Calculated properties

| compound | functional | remark | adsorption energy (negative if bound) [eV] | formation energy (against H2O(g), CH4(g) and H2(g)) [eV] |
|---|---|---|---|---|
| CO$_2$/Ir(100) adsorption system | RPBE//rev-vdW-DF2 | the same calculation in rev-vdW-DF2 missed its lab check | 0.64 | 2.65 |